DFT results

Formula  Symmetry  Functional  Compression modulus [GPa]
Rb2LiScF6  Fm-3m  r2SCAN  47